First-principles data

crystal, space group, theory, remark, result
PrAgBi2 intermetallic, "P4/nmm, tetragonal", r2SCAN, -, volume 27.9 Å³/atom
TlNdTe2, R-3m, PBE, 4f moments left out, net magnetic moment 0.00 μB/atom